Compound & Symmetry & Case & Theory & Remark & Result \\
\hline
monoclinic HfO2 & P21/c & In on Hf's site next to Si on Hf's site & HSE06 & the host may rearrange around In_Hf–Si_Hf(+2); the host may rearrange around In_Hf(+1) & pair binding energy ($\mathrm{In_{Hf}}^{+1}$ + $\mathrm{Si_{Hf}}^{+1}$ ⇌ ($\mathrm{In_{Hf}}$-$\mathrm{Si_{Hf}}$)$^{+2}$, positive means attraction) 0.49 eV \\
alpha-quartz SiO2 & P3221 & B on Si's site next to N on O's site & HSE06 & B_Si–N_O(+3) may not be converged; the host may rearrange around B_Si–N_O(+3) & pair binding energy ($\mathrm{B_{Si}}^{+1}$ + $\mathrm{N_{O}}^{+1}$ + h⁺ ⇌ ($\mathrm{B_{Si}}$-$\mathrm{N_{O}}$)$^{+3}$, positive means attraction) 2.90 eV \\